Calculations on a vacant Sn site (Va(Sn)) in rutile tin dioxide (charge -2, spin 1, about Ci symmetry, nucleus: Sn with 6 O at 2.02 to 2.08 Å, 2.07 Å from the atom with the most spin, mean of 2 alike) with DFT-HSE06 (remark: this charge is never the stable one; the isotropic part lacks core polarization) yield a smallest-magnitude ¹¹⁹Sn A-tensor principal component of 113 MHz, an intermediate-magnitude principal value of the ¹¹⁹Sn hyperfine tensor of 117 MHz and a tin-119 hyperfine tensor eigenvalue with the largest absolute value of 123 MHz. With ωB97M-V//ωB97X-D3(BJ), we obtain for the gas-phase insertion NbF5 + SiF2 → Nb(SiF3)F4 (remark: this method missed its lab check on transition metals' reaction enthalpies) an enthalpy of reaction at 298 K of -99.8 kJ/mol, a reaction Gibbs energy ΔrG at 100 °C and 1 bar of -42.2 kJ/mol, a reaction Gibbs energy ΔrG at 200 °C and 1 bar of -26.2 kJ/mol, a reaction Gibbs energy ΔrG at 300 °C and 1 bar of -10.3 kJ/mol and a reaction Gibbs energy ΔrG at 400 °C and 1 bar of 5.5 kJ/mol. With PBEsol ΔSCF on r2SCAN+rVV10 geometries, we obtain for a Br atom (bonded to Hf; accepting an H bond from O; one of 4 alike) of intact adsorbed HfBr4 on 4H-SiC(0001) surface with one OH bonded to each topmost Si atom (areal coverage of 1.02 per square nanometer) (remark: not checked against measurements; an idealized termination) an EB(Br 3d5/2) − EB(Br 3d5/2, Br bonded to Hf in HfBr₄ gas) of -3.35 eV. With HISS, we obtain for a substitutional Os impurity at the Ga site (Os(Ga)) in IGZO [#10] (cation-ordered structure, total magnetic moment 1 μB for q = +2 and 0 μB for q = +1) (remark: the spin is unsure; such barriers missed their lab check, and real ones can be far lower) an Eb,n (classical, CC diagram, q = +2 before capture) of 0.10 eV, a nonradiative electron capture barrier in the Marcus approximation, charge state +2 before capture of 0.11 eV and a Marcus barrier for hole capture in charge state +1 of 0.43 eV.